Simulation summary

We ran PBEsol on ordered In₀.₅Al₀.₅ in R3̄m and found that its density of states within about 0.2 eV of the Fermi level is 0.444 states/eV per atom and its mean Fermi velocity is 13.51 10⁵ m/s. When BaGe4 in I4/mmm is calculated with PBE, the density of states within about 0.2 eV of the Fermi level is 0.420 states/eV per atom.